Computed values

At the ωB97M-V//ωB97X-D3(BJ) level, the CrCl₃⁺ + O dissociation pathway of isolated CrOCl₃⁺ (remark: not checked against measurements; unsure, as CCSD(T) disagrees; the double hybrid and the other functionals disagree) shows a ΔE_diss(0 K) of 3.65 eV.
According to ωB97M-V//ωB97X-D3(BJ), the gas-phase dissociation GeHI⁻ → GeI + H⁻ (remark: not checked against measurements) has a ΔE_diss(0 K) of 3.49 eV.
According to ωB97M-V//ωB97X-D3(BJ), the gas-phase dissociation Me-amd⁺ (rearranged) → CH3NC(CH3)NCH2 + H⁺ (parent molecule: the neutral radical of the N,N'-dimethylacetamidinato ligand) (remark: not checked against measurements) has a ΔE_diss(0 K) of 7.00 eV.
According to ωB97M-V//ωB97X-D3(BJ), NCO elimination from gaseous Hf(NCO)₄⁺ yielding Hf(NCO)₃⁺ (remark: not checked against measurements) has a ΔE_diss(0 K) of 1.93 eV.